DFT results

Zr-for-Co substitution at the coincidence-site-lattice interface of CoSi$_{2}$(111) (Si-terminated) and TaN(0001) (WC-type, Ta-terminated), solute at an Co site, 1.2 Å from the interface plane, 0.86 nm² of interface per solute atom, matching 7:12 surface unit cells, rotated 10.9°, TaN at -2.2% and -2.2% strain by r2SCAN meta-GGA (remark: not checked against measurements; an idealized interface, with no sites tried inside the TaN; the solute relaxes over 1 Å off that site) => segregation energy from its most stable form, off the lattice sites beside an empty Co site, in bulk CoSi2 (negative if bound) -2.03 eV